| crystal | system | theory | remark | result |
|---|---|---|---|---|
| amorphous In-Ga oxide (In:Ga = 2:1) | In atom (neighbours O at 2.13, 2.13, 2.15, 2.33 and 2.46 Å; nearest metal Ga at 2.93 Å; 1.96 Å from the defect) with the most spin in its sphere at an O vacancy (charge +1; the missing O was bonded to 2 In and 1 Ga; nearest metals In at 2.0 Å, Ga at 2.0 Å, In at 2.0 Å, In at 3.5 Å and In at 3.9 Å) | HSE06 on r2SCAN geometries | not checked against measurements; a learned potential made the glass; the structure isn't a minimum in HSE06; it may ionize in a larger cell; this method's Ga and In couplings were 30 to 70% too small in two measured radicals; the isotropic part lacks core polarization; this form is never the stable one in HSE06 | ¹¹⁵In isotropic hyperfine coupling constant 2147 MHz; ¹¹⁵In hyperfine coupling tensor principal component (smallest in magnitude) 2092 MHz; principal ¹¹⁵In hyperfine coupling constant of intermediate magnitude 2093 MHz; strongest principal hyperfine coupling to the indium-115 nucleus 2255 MHz |
| amorphous indium gallium oxide with an atomic In:Ga ratio of 3:1 | metal with the most spin at an O vacancy holding one H (charge 0; with one electron trapped on metals) | DFT-r2SCAN | not checked against measurements; a learned potential made the glass; this method's Ga and In couplings were 30 to 70% too small in two measured radicals; the isotropic part lacks core polarization; such forms are almost never the stable ones; most sites may ionize in a larger cell | ¹¹⁵In isotropic hyperfine interaction, mean over 4 In sites 4149 MHz; isotropic ¹¹⁵In HFCC (minimum over 4 sites with In as that atom) 2528 MHz; highest ¹¹⁵In Fermi contact hyperfine coupling over 4 sites where the metal in question is In 6367 MHz; site-to-site 1σ variation in the isotropic hyperfine coupling of ¹¹⁵In over the 4 sites where that is In 1606 MHz |
| amorphous InGaZnO4 (a-InGaZnO4) | In atom (neighbours O at 2.13, 2.14 and 2.32 Å; nearest metal Zn at 2.88 Å; 2.36 Å from the defect) with the most spin in its sphere at an O vacancy holding one H (charge 0; as H on metal; the missing O was bonded to 3 In and 1 Zn; nearest metals Zn at 1.8 Å, In at 2.2 Å, In at 2.4 Å, In at 2.4 Å and Ga at 3.7 Å) | DFT-r2SCAN | not checked against measurements; a learned potential made the glass; it may ionize in a larger cell; this method's Ga and In couplings were 30 to 70% too small in two measured radicals; the isotropic part lacks core polarization; this form is never the stable one in HSE06 | ¹¹⁵In isotropic hyperfine coupling constant 6283 MHz; ¹¹⁵In hyperfine coupling tensor principal component (smallest in magnitude) 6227 MHz; principal ¹¹⁵In hyperfine coupling constant of intermediate magnitude 6229 MHz; strongest principal hyperfine coupling to the indium-115 nucleus 6391 MHz |
| amorphous In-Ga-Zn oxide (In:Ga:Zn = 4:2:3) | In atom (neighbours O at 2.17, 2.18, 2.21, 2.21, 2.29 and 2.30 Å; nearest metal Zn at 3.02 Å; 7.31 Å from the defect) at an O vacancy holding one H (charge 0; as H on metal; the missing O was bonded to 3 In; nearest metals In at 2.1 Å, In at 2.2 Å, In at 2.3 Å, Ga at 3.0 Å and Zn at 3.4 Å) | DFT-r2SCAN | not checked against measurements; a learned potential made the glass; it may ionize in a larger cell; this method's Ga and In couplings were 30 to 70% too small in two measured radicals; the isotropic part lacks core polarization; this form is never the stable one in HSE06 | ¹¹⁵In isotropic hyperfine coupling constant 114 MHz; ¹¹⁵In hyperfine coupling tensor principal component (smallest in magnitude) 113 MHz; principal ¹¹⁵In hyperfine coupling constant of intermediate magnitude 113 MHz; strongest principal hyperfine coupling to the indium-115 nucleus 116 MHz |
| amorphous In-Ga oxide (In:Ga = 1:2) | In atom (neighbours O at 2.06, 2.12, 2.13 and 2.31 Å; nearest metal Ga at 3.11 Å; 2.02 Å from the defect) with the most spin in its sphere at an O vacancy (charge +1; the missing O was bonded to 1 In and 2 Ga; nearest metals Ga at 2.0 Å, In at 2.0 Å, Ga at 2.5 Å, Ga at 3.0 Å and Ga at 3.4 Å) | DFT-r2SCAN | not checked against measurements; a learned potential made the glass; this method's Ga and In couplings were 30 to 70% too small in two measured radicals; the isotropic part lacks core polarization; this form is never the stable one in HSE06 | ¹¹⁵In isotropic hyperfine coupling constant 3356 MHz; ¹¹⁵In hyperfine coupling tensor principal component (smallest in magnitude) 3270 MHz; principal ¹¹⁵In hyperfine coupling constant of intermediate magnitude 3277 MHz; strongest principal hyperfine coupling to the indium-115 nucleus 3520 MHz |
| amorphous indium zinc oxide with an atomic In:Zn ratio of 2:1 | In atom (neighbours O at 2.09, 2.12, 2.19, 2.21, 2.26 and 2.52 Å; nearest metal Zn at 3.13 Å; 6.17 Å from the defect) at an O vacancy holding one H (charge 0; as H on metal; the missing O was bonded to 2 In and 2 Zn; nearest metals Zn at 1.8 Å, Zn at 2.1 Å, In at 2.5 Å, In at 2.8 Å and In at 3.1 Å) | HSE06 on r2SCAN geometries | not checked against measurements; a learned potential made the glass; it may ionize in a larger cell; this method's Ga and In couplings were 30 to 70% too small in two measured radicals; the isotropic part lacks core polarization; this form is never the stable one in HSE06 | ¹¹⁵In isotropic hyperfine coupling constant 65.2 MHz; ¹¹⁵In hyperfine coupling tensor principal component (smallest in magnitude) 63.8 MHz; principal ¹¹⁵In hyperfine coupling constant of intermediate magnitude 64.0 MHz; strongest principal hyperfine coupling to the indium-115 nucleus 67.8 MHz |
| amorphous indium zinc oxide with an atomic In:Zn ratio of 5:1 | In atom (neighbours O at 2.08, 2.09, 2.14, 2.20 and 2.23 Å; nearest metal Zn at 2.92 Å; 2.09 Å from the defect) at an O vacancy with one H 2.6 Å away (charge 0; as H on metal; the missing O was bonded to 3 In; the metals nearest to the vacant site are In at 2.0 Å, In at 2.1 Å, In at 2.3 Å, Zn at 3.3 Å and Zn at 3.3 Å) | HSE06 on r2SCAN geometries | not checked against measurements; a learned potential made the glass; it may ionize in a larger cell; this method's Ga and In couplings were 30 to 70% too small in two measured radicals; the isotropic part lacks core polarization; this form is never the stable one in HSE06 | ¹¹⁵In isotropic hyperfine coupling constant 172 MHz; ¹¹⁵In hyperfine coupling tensor principal component (smallest in magnitude) 162 MHz; principal ¹¹⁵In hyperfine coupling constant of intermediate magnitude 163 MHz; strongest principal hyperfine coupling to the indium-115 nucleus 192 MHz |
| amorphous phase of In-Ga-Zn-O with 3:1:1 cation stoichiometry | In atom (neighbours O at 2.06, 2.09, 2.10, 2.12 and 2.18 Å; nearest metal In at 3.19 Å; 2.17 Å from the defect) at an O vacancy with one H 2.9 Å away (charge 0; as H on metal; the missing O was bonded to 2 In, 1 Ga and 1 Zn; the metals nearest to the vacant site are Ga at 1.6 Å, In at 2.2 Å, In at 2.3 Å, Zn at 2.4 Å and Ga at 3.2 Å) | HSE06 on r2SCAN geometries | not checked against measurements; a learned potential made the glass; the structure isn't a minimum in HSE06; it may ionize in a larger cell; this method's Ga and In couplings were 30 to 70% too small in two measured radicals; the isotropic part lacks core polarization; this form is never the stable one in HSE06 | ¹¹⁵In isotropic hyperfine coupling constant 83.6 MHz; ¹¹⁵In hyperfine coupling tensor principal component (smallest in magnitude) 75.8 MHz; principal ¹¹⁵In hyperfine coupling constant of intermediate magnitude 77.7 MHz; strongest principal hyperfine coupling to the indium-115 nucleus 97.2 MHz |
| amorphous In-Ga-Zn oxide (In:Ga:Zn = 2:1:2) | In atom (neighbours O at 2.16, 2.22, 2.27 and 2.30 Å; nearest metal In at 3.10 Å; 3.08 Å from the defect) with the most spin in its sphere at an O vacancy holding one H (charge 0; as H on metal; the missing O was bonded to 1 In and 3 Zn; nearest metals Zn at 1.8 Å, Zn at 2.3 Å, Zn at 2.3 Å, In at 3.1 Å and Zn at 3.6 Å) | HSE06 on r2SCAN geometries | not checked against measurements; a learned potential made the glass; this method's Ga and In couplings were 30 to 70% too small in two measured radicals; the isotropic part lacks core polarization; this form is never the stable one in HSE06 | ¹¹⁵In isotropic hyperfine coupling constant 5825 MHz; ¹¹⁵In hyperfine coupling tensor principal component (smallest in magnitude) 5730 MHz; principal ¹¹⁵In hyperfine coupling constant of intermediate magnitude 5738 MHz; strongest principal hyperfine coupling to the indium-115 nucleus 6006 MHz |
| amorphous phase of In-Ga-Zn-O with 10:1:1 cation stoichiometry | In atom (neighbours O at 2.06, 2.07, 2.12, 2.16 and 2.17 Å; nearest metal In at 3.14 Å; 4.66 Å from the defect) at an O vacancy holding one H (charge 0; as H on metal; the missing O was bonded to 3 In and 1 Ga; nearest metals Ga at 1.8 Å, In at 2.3 Å, In at 2.5 Å, In at 2.8 Å and In at 3.5 Å) | LAK on r2SCAN geometries | not checked against measurements; a learned potential made the glass; it may ionize in a larger cell; the isotropic part lacks core polarization; this form is never the stable one in HSE06 | ¹¹⁵In isotropic hyperfine coupling constant 89.0 MHz; ¹¹⁵In hyperfine coupling tensor principal component (smallest in magnitude) 84.0 MHz; principal ¹¹⁵In hyperfine coupling constant of intermediate magnitude 85.0 MHz; strongest principal hyperfine coupling to the indium-115 nucleus 98.0 MHz |
| amorphous phase of In-Ga-Zn-O with 2:1:3 cation stoichiometry | In atom (neighbours O at 2.11, 2.13, 2.18, 2.22, 2.27 and 2.36 Å; nearest metal In at 3.07 Å; 4.39 Å from the defect) at an O vacancy with one H 2.1 Å away (charge 0; as H on metal; the missing O was bonded to 2 In, 1 Ga and 1 Zn; the metals nearest to the vacant site are In at 1.7 Å, In at 1.8 Å, Ga at 2.5 Å, Zn at 2.6 Å and Zn at 3.2 Å) | DFT-r2SCAN | not checked against measurements; a learned potential made the glass; this method's Ga and In couplings were 30 to 70% too small in two measured radicals; the isotropic part lacks core polarization; this form is never the stable one in HSE06 | ¹¹⁵In isotropic hyperfine coupling constant -25.7 MHz; ¹¹⁵In hyperfine coupling tensor principal component (smallest in magnitude) -25.1 MHz; principal ¹¹⁵In hyperfine coupling constant of intermediate magnitude -25.8 MHz; strongest principal hyperfine coupling to the indium-115 nucleus -26.3 MHz |
| amorphous phase of In-Ga-Zn-O with 4:1:1 cation stoichiometry | In atom (neighbours O at 2.04, 2.07, 2.13 and 2.15 Å; nearest metal Zn at 3.14 Å; 2.51 Å from the defect) at an O vacancy with one H 4.2 Å away (charge 0; as H on metal; the missing O was bonded to 1 In and 2 Ga; the metals nearest to the vacant site are In at 1.9 Å, Zn at 2.0 Å, In at 2.4 Å, In at 2.5 Å and Ga at 3.4 Å) | DFT-r2SCAN | not checked against measurements; a learned potential made the glass; the structure isn't a minimum in HSE06; this method's Ga and In couplings were 30 to 70% too small in two measured radicals; the isotropic part lacks core polarization; this form is never the stable one in HSE06 | ¹¹⁵In isotropic hyperfine coupling constant -36.7 MHz; ¹¹⁵In hyperfine coupling tensor principal component (smallest in magnitude) -25.9 MHz; principal ¹¹⁵In hyperfine coupling constant of intermediate magnitude -40.5 MHz; strongest principal hyperfine coupling to the indium-115 nucleus -43.8 MHz |
| amorphous phase of In-Ga-Zn-O with 1:1:2 cation stoichiometry | In atom (neighbours O at 2.07, 2.12, 2.12, 2.18 and 2.18 Å; nearest metal Zn at 2.91 Å; 4.66 Å from the defect) at an O vacancy with one H 3.4 Å away (charge 0; as H on metal; the missing O was bonded to 1 Ga and 3 Zn; the metals nearest to the vacant site are Zn at 1.8 Å, Ga at 1.8 Å, Zn at 2.9 Å, Zn at 3.4 Å and Zn at 3.4 Å) | LAK on r2SCAN geometries | not checked against measurements; a learned potential made the glass; the isotropic part lacks core polarization; this form is never the stable one in HSE06 | ¹¹⁵In isotropic hyperfine coupling constant 42.5 MHz; ¹¹⁵In hyperfine coupling tensor principal component (smallest in magnitude) 39.6 MHz; principal ¹¹⁵In hyperfine coupling constant of intermediate magnitude 40.2 MHz; strongest principal hyperfine coupling to the indium-115 nucleus 47.6 MHz |
| amorphous phase of In-Ga-Zn-O with 3:2:1 cation stoichiometry | In atom (neighbours O at 2.03, 2.04, 2.17, 2.22, 2.33 and 2.48 Å; nearest metal In at 3.07 Å; 4.85 Å from the defect) at an O vacancy holding one H (charge 0; as H on metal; the missing O was bonded to 2 In, 1 Ga and 1 Zn; nearest metals Zn at 1.9 Å, Ga at 2.0 Å, In at 2.5 Å, In at 3.0 Å and In at 3.6 Å) | DFT-r2SCAN | not checked against measurements; a learned potential made the glass; it may ionize in a larger cell; this method's Ga and In couplings were 30 to 70% too small in two measured radicals; the isotropic part lacks core polarization; this form is never the stable one in HSE06 | ¹¹⁵In isotropic hyperfine coupling constant 218 MHz; ¹¹⁵In hyperfine coupling tensor principal component (smallest in magnitude) 216 MHz; principal ¹¹⁵In hyperfine coupling constant of intermediate magnitude 217 MHz; strongest principal hyperfine coupling to the indium-115 nucleus 221 MHz |
| amorphous indium zinc oxide with an atomic In:Zn ratio of 1:1 | In atom (neighbours O at 2.10, 2.17, 2.18 and 2.20 Å; H at 1.83 Å; nearest metal In at 3.25 Å; 1.83 Å from the defect) at an O vacancy holding one H (charge 0; as H on metal; the missing O was bonded to 3 In; nearest metals In at 2.0 Å, In at 2.3 Å, Zn at 2.8 Å, In at 2.8 Å and Zn at 3.2 Å) | LAK on r2SCAN geometries | not checked against measurements; a learned potential made the glass; it may ionize in a larger cell; the isotropic part lacks core polarization; this form is never the stable one in HSE06 | ¹¹⁵In isotropic hyperfine coupling constant -76.7 MHz; ¹¹⁵In hyperfine coupling tensor principal component (smallest in magnitude) -69.6 MHz; principal ¹¹⁵In hyperfine coupling constant of intermediate magnitude -79.4 MHz; strongest principal hyperfine coupling to the indium-115 nucleus -81.2 MHz |
| amorphous In-Ga-Zn oxide (In:Ga:Zn = 2:3:1) | In atom (neighbours O at 2.08, 2.09, 2.10 and 2.18 Å; nearest metal Ga at 2.96 Å; 1.67 Å from the defect) with the most spin in its sphere at an O vacancy with one H 4.0 Å away (charge 0; as H on metal; the missing O was bonded to 2 In and 2 Ga; the metals nearest to the vacant site are In at 1.7 Å, Zn at 1.8 Å, Ga at 2.2 Å, Ga at 3.2 Å and Ga at 3.6 Å) | DFT-r2SCAN | not checked against measurements; a learned potential made the glass; it may ionize in a larger cell; this method's Ga and In couplings were 30 to 70% too small in two measured radicals; the isotropic part lacks core polarization; this form is never the stable one in HSE06 | ¹¹⁵In isotropic hyperfine coupling constant 1650 MHz; ¹¹⁵In hyperfine coupling tensor principal component (smallest in magnitude) 1578 MHz; principal ¹¹⁵In hyperfine coupling constant of intermediate magnitude 1587 MHz; strongest principal hyperfine coupling to the indium-115 nucleus 1785 MHz |